DFT results

Task: estimate the BEEF-vdW result for TiAgGe2 (P4/nmm).
Answer: density of states within about 0.2 eV of the Fermi level 0.521 states/eV per atom

Q: What does PBEsol give for MnNi2Bi3S6 (C2/m)?
A: The mean distance from the Ni site to its 6 nearest neighbours is 2.285 Å.

Task: estimate the PET-OMAD-S+D3(BJ) (machine-learned potential) result for LiLuTe2 (R-3m).
Answer: lowest optical phonon at the zone centre (negative if imaginary) 92.73 cm⁻¹

Q: What does PBEsol give for RbSeO2F (P21/m) (+0.8% biaxial strain in the (001) plane)?
A: The volume is 20 Å³/atom.